Computed values

| Compound | Symmetry | Case | Functional | Remark | Result |
|---|---|---|---|---|---|
| HfSiO4 | I41/amd | Fe on Hf's site, charge +1, spin 7/2, about C1 symmetry, nucleus: Fe with 6 O at 1.98 to 2.18 Å, part of the defect and with the most spin | DFT-HSE06 | - | N↑ − N↓ in the atom's Voronoi cell 4.340 electrons; s-projected spin magnetization within the atom's PAW sphere 0.011 electrons; site-projected net spin of p character (PAW sphere) 0.016 electrons; atomic d spin population ρ_d (PAW sphere) 4.271 electrons |
| ordered GeSe0.25S0.75 | P-1 | tellurium on the sulfur site, chemically ordered alloy, 2i site, 3 Ge neighbors, mean bond length 2.43 Å | r²SCAN+rVV10 | - | net atomic charge of Te from Bader analysis, defect charge state 0 -0.39 e |
| diamond cubic Si | Fd-3m | Au on Si's site next to interstitial Na, charge +1, spin 1/2, about Cs symmetry | r²SCAN on HSE06 geometries | the ground state is unsure | sum of Au atomic spin populations 0.15 electrons; sum of Na atomic spin populations 0.01 electrons; sum of Si atomic spin populations 0.85 electrons |
| zincblende AlAs | F-43m | germanium on the aluminum site, total magnetic moment 0 μB for q = +1 and 1 μB for q = 0 | HISS | such values missed their lab check | vertical photoionization energy for electron emission from charge state 0 0.47 eV; vertical photoluminescence energy for hole capture at charge 0 1.91 eV; vertical optical ionization energy, hole to the valence band, initial charge state +1 2.37 eV |
| a-InZnO (In:Zn = 1:5) | - | In atom (bonded to 6 O; 2.74 Å from the defect) at interstitial H (charge +1; as a hydroxyl; nearest metals Zn at 2.3 Å, Zn at 2.4 Å, In at 2.5 Å, In at 2.7 Å and Zn at 2.9 Å) | DFT-r2SCAN | not checked against measurements; a learned potential made the glass; without the cell's charged background, about 0.2 eV higher per unit of positive charge; with the core hole its sign may differ | ΔE_B(In 1s, initial state) with respect to the pristine-film In average 0.33 eV; initial-state indium 1s core-electron binding energy minus that of the same atom without the defect 0.10 eV |
| pristine Ir(111) | - | ordered monolayer of the carboxylic acid C12H25NO2 (R-COOH → RCOO* + ½ H2, R = 11-aminoundecyl), areal density 4.49 nm⁻², 2-molecule supercell | r²SCAN+rVV10 on rev-vdW-DF2 geometries | not checked against measurements; a thicker slab probably binds a little more strongly | ΔE_rxn per molecule (vs uncoated surface + gas, negative if favourable) -1.89 eV |
| Al on Ga's site with added H near the interface of amorphous Al2O3 on amorphous InGaZnO4 | - | 2.6 Å into the amorphous InGaZnO4 from interface 2 | DFT-r2SCAN | one site in one model; this method missed its lab check | length of the O-H bond, charge +1 0.969 Å; harmonic ν(O-H) at charge state +1 3688 cm⁻¹; anharmonic O-H stretch LVM frequency, charge state +1 3504 cm⁻¹; O-D stretch frequency in the harmonic approximation, charge state +1 2685 cm⁻¹; anharmonic O-D stretch wavenumber at charge state +1 2587 cm⁻¹ |
| the aqueous conversion of [Au(C3H3O4)(H2O)3]²⁺ (square planar, singlet, ligand bound by 1 carboxyl O, protonated at carboxyl O) to [Au(C3H4O4)(OH)(H2O)]²⁺ (square planar, singlet, ligand bound by 2 carboxyl O, protonated at carboxyl O ×2) | - | balanced by liquid water; ligand, in any protonation state: malonate | ωB97M-V/SMD//B3LYP-D4 with no outer waters | not checked against measurements | standard Gibbs energy change (ΔG°, 25 °C) 7.8 kJ/mol |
| nickel silicide Ni3Si | Pm-3m | vacancy-mediated indium diffusion, In substituting for Ni together with an Ni vacancy as the initial state, whose lowest-energy solute-vacancy complex places In on an Si site | optB86b-vdW on r²SCAN geometries | the same calculation in r2SCAN missed its lab check; an upper bound | activation energy of diffusion at a fixed vacancy concentration 0.65 eV |
| cubic BAs | - | complex of carbon on the arsenic site and a vacancy on the boron sublattice, charge 0, C3v symmetry, local vibrational mode: the 5th highest of 5, 2-fold degenerate, in a phonon gap | DFT-r2SCAN | its lab check passed, but had no case like this; a nearby empty level may soften the modes too much; another spin is lower in r2SCAN | harmonic vibrational frequency 406 cm⁻¹; harmonic vibrational wavenumber after ¹²C → ¹³C isotopic substitution of the defect's C 401 cm⁻¹ |
| initially bare amorphous InGaZnO4, after replacing 7.7 O per nm² by S | - | reaction O(surface) + H2S(g) → S(surface) + H2O(g), 1.16 nm² cell | r²SCAN+rVV10 | not checked against measurements; a rebuilt layer, which a real surface needn't reach; one patch of a glass that a learned potential made; the slab may be too thin | mean energy of reaction for building up this coverage from zero -0.99 eV; mean energy change of the reaction on going from 6.0 nm⁻² to this coverage -0.76 eV |
| (0001) graphite surface | - | one impact of a neutral 80 eV Ar atom, incidence: normal, aim offset: 0.1 Å from center of widest top-layer gap, impact parameters: 1.32 Å (C, top) and 1.36 Å (C, top), slab: 0 K, depth origin: highest host atom (negative = above) | r²SCAN molecular dynamics | one trajectory, not a mean | r(projectile–nearest atom) at t = 20.2 fs 1.61 Å; r(projectile–nearest atom) at t = 26.8 fs 1.69 Å; r(projectile–nearest atom) at t = 149 fs 1.69 Å; r(projectile–nearest atom) at t = 324 fs 2.91 Å; r(projectile–nearest atom) at t = 506.3 fs 2.91 Å; r(projectile–nearest atom) at t = 699.1 fs 3.11 Å |
| beta-Si3N4 | P63/m | Pd on Si's site, charge +1, spin 1/2, about Cs symmetry, nucleus: N with 2 Si at 1.75 Å and 1 Pd at 1.83 Å, 1.83 Å from the atom with the most spin | r²SCAN on HSE06 geometries | in a test radical the isotropic part was over 25% off the all-electron value | isotropic part of the nitrogen-14 hyperfine tensor 10.4 MHz; ¹⁴N dipolar HFCC A_dip (A∥ = A_iso + 2A_dip) 9.27 MHz |
| α-cristobalite SiO2(101) with 4.9 Q³ silanols/nm² | - | surface O atom (bonded to Si, and to W of the adsorbate; 0.4 Å below the adsorbate-free surface's top heavy atom) beside the adsorbed product of the step O-WCl3(OH)* + H2O → O-WCl2(OH)2* + HCl (earlier: WCl5 binds at O-H and loses Cl as HCl, then H2O replaces the grafted group's Cl with OH, releasing HCl), adsorbate coverage of 0.61 per nm² | PBEsol ΔSCF on r²SCAN+rVV10 geometries | its lab check passed, but had no case like this; the product may have lower forms | O 1s binding energy (referenced to the vacuum level of the adsorbate-free surface, calibrated to one measured line) 537.54 eV; O 1s BE shift from the substrate signal -0.40 eV |
| bare β-Mo2N(001) | - | ordered monolayer of the thiol C12H26S (R-SH → RS* + ½ H2, R = dodecyl), 5.54 molecules per nm², 1 per cell | rev-vdW-DF2 | this kind of calculation missed its lab check; r2SCAN+rVV10's magnetism here may be an artefact | z_max(molecules) − z_max(uncoated surface), excluding H atoms 16.0 Å |
| single Na adatom on the Rh(100) surface | - | - | RPBE | the same calculation in r2SCAN+rVV10 missed its lab check on barriers | lowest-barrier direction's hop activation energy 0.114 eV |
| bond scission in N(CH3)2* yielding CH3NCH2* + H* on Si-terminated TaSi2(10-12) after adsorption of an additional 11.8 Si atoms nm⁻² | - | A = 1.53 nm² | harmonic transition-state theory on r²SCAN+rVV10//rev-vdW-DF2 | the same calculation in rev-vdW-DF2 missed its lab check on clean surfaces' barriers | 200 °C forward rate constant, log10(k/s⁻¹) -0.6; 300 °C forward rate constant, log10(k/s⁻¹) 1.7; 400 °C forward rate constant, log10(k/s⁻¹) 3.3; base-10 logarithm of the per-site reverse rate constant in s⁻¹ at 300 °C and unit coverages -2.6 |
| one Cs atom on free-standing monolayer 1T-TiS2 with one S vacancy in the upper face | - | - | rev-vdW-DF2 on r²SCAN+rVV10 geometries | not checked against measurements | crossing barrier from the upper face to the lower face, with the landed adatom as initial state 5.90 eV; ΔE‡ for upward passage through the sheet, relative to the landing site on the lower face 5.79 eV |
| intermediate in the aqueous cleavage of the Ge-Ge bond of Ge(GeH3)(OH)2-GeH3 (a cluster model of germanium) by HF | - | 1 further explicit water, etchant at 1 mol/L, direct path with no adduct; at this point: with the bond broken and a new group on the center | ωB97M-V/SMD//B3LYP-D4 | - | charge of the central Ge in Knizia's intrinsic atomic orbital scheme 1.40 e; leaving-germanium IAO charge -0.34 e; WBI of the newly formed Ge–F bond 0.61 |
| splitting of CH3N(C)CHCO* into co-products CH3N(C)CH* and CO* on the (0001) face of cobalt | - | - | optB88-vdW//rev-vdW-DF2 | not checked against measurements | ΔE_r (each adsorbed species calculated separately) -0.10 eV |
| reaction Co(iPr-amd)2* → Co(iPr-amd)* + iPr-amd* on Co/Si-terminated CoSi2(110) | - | iPr-amd: N,N'-diisopropylacetamidinate | RPBE//rev-vdW-DF2 | this method puts whole depositions too far uphill; may be bound too weakly, as this method favours another spin | ΔE_r (each adsorbed species calculated separately) -3.39 eV |
| interstitial H in amorphous In-W oxide (In:W = 5:1) | - | 165-atom sample no. 2, Fermi level at the conduction band minimum, against ½H2 | HISS | a learned potential made the glass; not checked against measurements | minimum formation energy among the sites for charge +1 -0.71 eV; lowest formation energy over sites at charge -1, considering only hydride configurations at -1 0.00 eV |
| Si-Si bond cleavage in SiH(SiH3)2-SiH3 (a cluster model of silicon) by HF2⁻ in aqueous solution | - | no added explicit water, 1 mol L⁻¹ etchant, direct reaction path bypassing any adduct | ωB97M-V/SMD//B3LYP-D4 | this method missed its lab check; with so few waters the separated reactants lie too high, so the etchant seems too reactive | ΔG of the reactant complex vs. separated reactants (25 °C) 23.1 kJ/mol; relative Gibbs free energy of TS1 (Si-F bond making, Si-Si bond breaking, 25 °C, separated reactants = 0) 83.5 kJ/mol; Gibbs free energy change from the separated reactants to the bond-cleaved intermediate bearing a new group on the central atom at 25 °C 78.0 kJ/mol; Gibbs free energy of the second transition state (H transfer) relative to the separated reactants at 25 °C 78.2 kJ/mol; Gibbs free energy of the product complex relative to the separated reactants at 25 °C -67.7 kJ/mol |
| nitrided SiO2 on 4H-SiC(11-20) | - | N atom (bonded to 3 Si at 1.75 to 1.77 Å; 5.9 Å from the defect's centre; 0.9 Å into the 4H-SiC from the interface) at interstitial H (charge -1; 3.5 Å into the amorphous SiO2 from the interface) in a stack | HSE06 ΔSCF | atoms' shifts narrowly missed their lab check; one small model of the interface | N 1s core-level shift relative to the same atom in the defect-free structure -0.33 eV |
| planar-constrained hexagonal h-AlN with 8.33% of the cations replaced by Mg and 8.33% by Hf | - | on a wurtzite-phase (0001) template at -1% epitaxial strain, single quasirandom Al40Mg4Hf4N48 supercell | DFT (LDA) | not checked against measurements | a-axis lattice constant 3.123 Å; unit-cell parameter c 4.466 Å |
| Si0.5Ge0.5(100)-2×1 with one H saturating the dangling bond of each dimer atom | - | etch step Cl2(g) → Cl (on a further Si) + Cl (on the site's neighbour Si), with the surface's Si-Si parted, and Si-H formed (the first reaction of Cl2 near the Si-Si back bond of (*GeH)(*Si)2SiH), near the site: one Si that starts bonded to Si at 2.35, Ge at 2.38, Ge at 2.40 and Ge at 2.41 Å, 1.22 nm² cell | rev-vdW-DF2//r²SCAN+rVV10 | not checked against measurements; one random arrangement of the alloy | adsorption energy E_ads before reaction (negative = exothermic) -0.35 eV; reaction energy from separated reactants to product -1.80 eV |
| hydroxylated α-Al2O3(0001) surface with 15.3 bridging OH groups per nm² | - | V atom (in Cl2OV; bonded to O and 2 Cl, and to 3 O of the surface) of the adsorbed product of the step O-H* + VOCl3 → O-VOCl2* + HCl, adsorbate coverage of 0.73 per nm² | r²SCAN ΔSCF on r²SCAN+rVV10 geometries | its lab check passed, but had no case like this; its calibration, in a metal, may not carry over; the product may have lower forms; less sure, as electrons probably drifted into a level that the hole pulls down; less sure for a transition metal in a compound | V 2p3/2 binding energy (referenced to the vacuum level of the adsorbate-free surface, calibrated to one measured line) 521.12 eV |
| a-Ga2O3 | - | O atom (bonded to 3 Ga at 1.80 to 1.96 Å), non-defective cell, melt-quench realization 6 | r²SCAN with semicore states | such values missed their lab check; a learned potential made the glass | oxygen-17 quadrupolar coupling C_Q 4.81 MHz |
| reaction Ru(CH2CHCHCH2)(PhEt)(g) + 4 HCHO(g) → Ru(s) + 6 C2H2(g) + 4 CO(g) + 6 H2(g) | - | PhEt: ethylbenzene | rev-vdW-DF2 | this method missed its lab check, putting depositions too far uphill | electronic reaction energy ΔE_r 15.60 eV; ΔG_rxn (200 °C, each gas at 1 bar) 6.28 eV; ΔG_rxn (300 °C, each gas at 1 bar) 4.67 eV; ΔG_rxn (400 °C, each gas at 1 bar) 3.05 eV |
| pristine Mo(110) | - | Co atom (bonded to 3 C and N, and to 3 Mo of the surface) of intact adsorbed Co(CO)3(NO), adsorbate coverage of 0.89 per nm² | r²SCAN ΔSCF on r²SCAN+rVV10 geometries | its lab check passed, but had no case like this; its calibration, in a metal, may not carry over; less sure for a transition metal in a compound | Co 2p3/2 binding energy (referenced to the Fermi level, calibrated to one measured line) 779.21 eV |
| α-quartz GeO2 | - | complex of aluminum on the germanium site and phosphorus on the germanium site, ground-state configuration in each charge state | DD-r²SCAN | not checked against measurements | lowest eigenvalue of the elastic dipole tensor in charge state 0 (positive for lattice expansion) -3.2 eV; intermediate principal elastic dipole component, charge 0 (sign convention: positive = expansive) -1.7 eV; largest principal value of the elastic dipole tensor in charge state 0 (positive for lattice expansion) 0.6 eV |
| Ni interstitial in a-Ta3N5 | - | E_F = (E_VBM + E_CBM)/2 | PBEsol on r²SCAN geometries | not checked against measurements; a learned potential made the glass; an electronic state is unsure; this method may prefer other sites | minimum-energy charge state q 2 e |